First-principles data

Compound, Symmetry, Theory, Remark, Total magnetic moment per atom [μB/atom]
CuAlTe2 (copper aluminum ditelluride), "I-42d, #122", r²SCAN+rVV10, -, 0.00
SnZnO, "P1, #1", r²SCAN+rVV10, -, 0.00
Sc2TiO5, Cmcm, r²SCAN+U, -, 0.00
Co4FeV3, "Im-3m, #229", r²SCAN+rVV10, -, 1.32
Sn2CaBaSb4, "P4/mcc, #124", r2SCAN meta-GGA, -, 0.00
delafossite CuScO2, R-3m, r2SCAN meta-GGA, -, 0.00
CoFeNb2, "Cm, #8", r2SCAN meta-GGA, -, 0.28
Ge2Se5, "P41212, #92", r²SCAN+rVV10, -, 0.00
TaCu3O4, "I-42m, #121", r2SCAN meta-GGA, -, 0.00
Re2Ru3Ir7, Amm2, r2SCAN meta-GGA, -, 0.00
PdCuSb2, P-3m1, r²SCAN+rVV10, -, 0.00
TaSiO4, "C2/m, #12", r2SCAN meta-GGA, -, 0.00
Al2Co2S5, "I-4, #82", r²SCAN+rVV10, -, 0.00
MgSb5, "P-3m1, #164", r²SCAN+rVV10, -, 0.00
AlMgCaNaSi4O12, "C2, #5", r2SCAN meta-GGA, -, 0.00
TiGeRuO6, "C2221, #20", r2SCAN meta-GGA, the magnetic order is undecided, 0.00
Ba3TeS2, "Pnma, #62", r2SCAN meta-GGA, -, 0.00
InZnTe, "Pmm2, #25", r²SCAN+rVV10, -, 0.00
ZnNi2As2, "R3m, #160", r²SCAN+rVV10, -, 0.00
VAlScFeN4, "Pc, #7", r2SCAN meta-GGA, -, 0.00
IrLaCl, "P-3m1, #164", r²SCAN+rVV10, -, 0.00
CoNi5LiO8, "Immm, #71", r²SCAN+U, -, 0.40
Be3SiB2, "P31, #144", r2SCAN meta-GGA, -, 0.00
Zn3Ge3N4, "I212121, #24", r2SCAN meta-GGA, -, 0.00